Compound	Symmetry	Method	Density of states effective mass for electrons [m_0]	Nc at 300 K [per cm³]	Energy of the next same-spin conduction band above the lowest conduction band [eV]	Effective mass (holes) [m_0]	Hole density-of-states effective mass [m_0]	Valence band effective density of states Nv at 300 K [per cm³]
Ba3Cu2HgO6	P4/mmm	r²SCAN	2.0	7.3e+19	0.00	0.49	2.6	1.1e+20